r2SCAN run on 1T-SSeTi (space group P3m1), freestanding sheet, 3 layers finished: density of states within about 0.2 eV of the Fermi level = 0.190 states/eV per atom
HSE06 run on tetragonal Fe2RhZr3 (space group P4/mmm) finished: density of states within about 0.2 eV of the Fermi level = 0.476 states/eV per atom, spin polarisation near the Fermi level = -0.37 %, largest spin moment on one atom = 2.552 μB
r2SCAN+D3(BJ)+SOC run on Hf4CN3 (space group P4/mmm), (110) surface, 4.5 Å film (remark: doubtful) finished: density of states within about 0.2 eV of the Fermi level = 0.455 states/eV per atom
HISS run on tetragonal AuTa8(001) (space group I4/mmm), 5.1 Å film finished: density of states within about 0.2 eV of the Fermi level = 0.768 states/eV per atom
PBEsol run on monoclinic Co2La2Mg3(100) (space group C2/m), 5.0 Å film finished: density of states within about 0.2 eV of the Fermi level = 0.838 states/eV per atom, largest spin moment on one atom = 0.001 μB, spin polarisation near the Fermi level = 8.37 %
mBEEF run on Z-phase CrNNb(110), 10.6 Å film finished: density of states within about 0.2 eV of the Fermi level = 0.410 states/eV per atom
vdW-DF3-opt2 run on orthorhombic Cu3HfZr (space group Cmcm) finished: density of states within about 0.2 eV of the Fermi level = 0.711 states/eV per atom
r2SCAN run on rhombohedral CGaV2(11-20) (space group R-3m), 7.3 Å film finished: density of states within about 0.2 eV of the Fermi level = 0.624 states/eV per atom
HSE12s run on Fe3Ni8 (space group C2/m), (110) surface, 9.5 Å film finished: density of states within about 0.2 eV of the Fermi level = 0.207 states/eV per atom
PBEsol run on monoclinic Ni5Ta(100) (space group C2/m), 3.8 Å film finished: density of states within about 0.2 eV of the Fermi level = 1.524 states/eV per atom
PBEsol run on hexagonal Ge2Ni3SiTi3(10-10) (space group P-62m), 5.3 Å film finished: density of states within about 0.2 eV of the Fermi level = 1.282 states/eV per atom
LDA run on Zr5Ni2 (space group C2/c), (100) surface, 7.6 Å film finished: density of states within about 0.2 eV of the Fermi level = 1.101 states/eV per atom
HSE06 run on rhombohedral AlCZr2(11-20) (space group R-3m), 6.6 Å film finished: density of states within about 0.2 eV of the Fermi level = 0.583 states/eV per atom
PBEsol run on hexagonal NiPt5(10-10) (space group P-62m), 8.1 Å film finished: density of states within about 0.2 eV of the Fermi level = 1.835 states/eV per atom, spin polarisation near the Fermi level = -15.06 %, largest spin moment on one atom = 0.792 μB
r2SCAN run on Sr3Mg2Al4 (space group C2/m), (110) surface, 8.8 Å film finished: density of states within about 0.2 eV of the Fermi level = 0.533 states/eV per atom
LDA run on monoclinic Mo4TaTi2W2(100) (space group C2/m), 19.1 Å film finished: density of states within about 0.2 eV of the Fermi level = 0.844 states/eV per atom
HSE06 run on monoclinic Au2Ni4Si7(001) (space group C2/m), 14.9 Å film finished: density of states within about 0.2 eV of the Fermi level = 0.281 states/eV per atom
PBEsol run on orthorhombic In2MgPdPt2Zr3(010) (space group Amm2), 6.5 Å film finished: density of states within about 0.2 eV of the Fermi level = 1.116 states/eV per atom
PBEsol run on tetragonal FPRuSr(100) (space group P4/nmm), 14.0 Å film finished: density of states within about 0.2 eV of the Fermi level = 0.291 states/eV per atom
HSE06 run on cubic AuMoTi2(110) (space group Fm-3m), 6.7 Å film finished: density of states within about 0.2 eV of the Fermi level = 0.682 states/eV per atom
LDA run on monoclinic Al3Nb2 (space group C2/m) finished: density of states within about 0.2 eV of the Fermi level = 0.498 states/eV per atom
r2SCAN run on tetragonal ScV2(101) (space group I4/mmm), 9.0 Å film finished: density of states within about 0.2 eV of the Fermi level = 1.046 states/eV per atom
r2SCAN run on tetragonal Ca4InZn3(100) (space group I4/mmm), 7.8 Å film finished: density of states within about 0.2 eV of the Fermi level = 0.808 states/eV per atom
HSE06 run on tetragonal Pt2ScZn(100) (space group I-4m2), 5.7 Å film finished: density of states within about 0.2 eV of the Fermi level = 0.453 states/eV per atom
BLYP run on W5Mo4, (100) film, about 9 Å thick finished: density of states within about 0.2 eV of the Fermi level = 1.030 states/eV per atom
OFR2 run on tetragonal Bi2InY(110) (space group P4/mmm), 5.9 Å film finished: density of states within about 0.2 eV of the Fermi level = 0.554 states/eV per atom
PBEsol run on tetragonal BaNi2SbSn(100) (space group P4/nmm), 6.8 Å film finished: density of states within about 0.2 eV of the Fermi level = 0.876 states/eV per atom
WC run on tetragonal FOV(001) (space group P41212), 6.1 Å film finished: density of states within about 0.2 eV of the Fermi level = 0.454 states/eV per atom, spin polarisation near the Fermi level = 100 %, largest spin moment on one atom = 1.902 μB
SOGGA run on orthorhombic Al5HfRh6(010) (space group Cmmm), 12.6 Å film finished: density of states within about 0.2 eV of the Fermi level = 0.438 states/eV per atom
r2SCAN+SOC run on trigonal Hf2N3Sc(10-10) (space group P-3m1), 13.7 Å film finished: density of states within about 0.2 eV of the Fermi level = 0.299 states/eV per atom
PBEsol+D3(BJ) run on monoclinic AlIn2(001) (space group C2/c), 8.9 Å film (remark: doubtful) finished: density of states within about 0.2 eV of the Fermi level = 0.430 states/eV per atom
BLYP run on Au3Sn2Sb2 (space group C2/m), (110) surface, 12.1 Å film finished: density of states within about 0.2 eV of the Fermi level = 0.473 states/eV per atom